Simulation summary

crystal  symmetry  theory  calculated band gap with spin-orbit coupling [eV]
Pu2Rh3As  R-3m, rhombohedral  DFT (r2SCAN)  0.00
BaAu3Al4  P4/mmm  DFT (r2SCAN)  0.00
SrNiAuP  P4/nmm, tetragonal  hybrid DFT (HSE06)  0.00
Ca2CuAu4Al3  P-4m2, tetragonal  DFT (r2SCAN)  0.00